Calculated properties

| formula | case | method | remark | per-cell infrared absorption intensity for light polarized normal to the surface [km/mol] |
|---|---|---|---|---|
| otherwise H-covered Si(110) | band of the Si-H stretch of SiH2 bonded to two Si (2 modes per cell) at the reacting site after the step Si2H6(g) → Si2H5* + H* (at two bonded surface atoms (bare Si and bare Si)), 1.3 nm² cell | PBEsol | not checked against measurements; the product may have lower forms | 5.9 |
| OH-terminated α-cristobalite SiO2(101) with 4.9 single Si-OH groups per nm² | band of the symmetric C-H stretch of CH3 bonded to N (4 modes per cell) at the reacting site after the step O-H* + SiMe2(NMe2)2 → O-SiMe(NMe2)2* + CH4, 1.6 nm² cell | r2SCAN+rVV10 | not checked against measurements; the product may have lower forms | 98 |